DFT results

formula, space group, theory, bulk elastic modulus [GPa]
Mg6ZrS8, Fm-3m, DFT-r2SCAN, 68